Computed values

tolbachite (copper(II) chloride) was studied in r²SCAN+rVV10, where its ω$_{max}$(Γ) without LO-TO splitting equals 311 cm^-1, its wavenumber of the most intense infrared absorption band equals 282 cm^-1, its strongest IR peak intensity normalized to the sum of all IR intensities equals 64 %, its maximum IR mode intensity equals 166 km/mol per formula unit and its total integrated infrared absorption intensity per unit volume equals 4.08 km/mol per Å³.
Within DD-r²SCANH with spin-orbit coupling, ordered Sn$_{0.5}$Ge$_{0.5}$O$_{2}$ (P2$_{1}$/c) is found to have a computed bandgap of 4.2 eV.
Within r²SCAN, Ba2C12HF (P3m1) is found to have a crystal density of 3.72 g/cm³, an energy relative to the most stable decomposition products of 33 meV per atom, an E$_{coh}$ per atom of 6.65 eV/atom and an electronic DOS g(E$_{F}$) of 0.16 per eV per atom.
Ta$_{4}$C$_{3}$ (C2/m) (spin-orbit: if heavy) was studied in the Boltzmann equation for a metal (on r²SCAN's electron-phonon coupling, with PBEsol's spin-orbit correction), where its intrinsic (phonon-limited) resistivity ρ$_{e}$-ph at T = 300 K (r²SCAN plus SOC correction, if any) equals 29.36 micro-ohm cm, its r2SCAN electron-phonon resistivity at 300 K in the lowest-resistivity direction, including any SOC correction equals 25.49 micro-ohm cm, its maximum-to-minimum directional resistivity ratio from r2SCAN with any spin-orbit coupling correction equals 1.29, its electron mean free path λ at 300 K (r2SCAN, with any SOC correction) equals 5.7 nm, its Drude relaxation time at 300 K equals 9.8 fs and its r2SCAN resistivity of a square wire of width 8 nm at 300 K, including any spin-orbit correction equals 39.6 micro-ohm cm.
BiSbS3 (Pnma) was studied in r²SCAN+rVV10, where its V/N equals 25 Å³/atom.
Within r²SCAN+U, Ba$_{4}$SrFeTa$_{2}$O$_{12}$ (Cm) is found to have a V/N of 15 Å³/atom.
Within r²SCAN, Y$_{17}$Bi$_{3}$HF$_{59}$ (Pm) is found to have a rigidity modulus of 48 GPa and an elastic modulus of 124 GPa.
Ag2Zn2Fe(PO4)3 (P21) was studied in r²SCAN+U, where its rigidity modulus equals 15 GPa and its elastic modulus equals 41 GPa.
Rb$_{4}$Zn$_{9}$Sb$_{14}$ (C2/c) was studied in HSE06, where its computed bandgap equals 0.0 eV.
Within PBEsol, CaBC$_{5}$ (Amm2) is found to have a V/N of 11 Å³/atom.
K$_{3}$NaMg$_{2}$Si$_{2}$O$_{8}$ (P-4) was studied in r²SCAN+rVV10, where its crystal density equals 2.81 g/cm³, its energy relative to the most stable decomposition products equals 18 meV per atom and its E$_{coh}$ per atom equals 5.19 eV/atom.
Within r²SCAN+U, Ni6O7 (P-1) is found to have a V/N of 10 Å³/atom.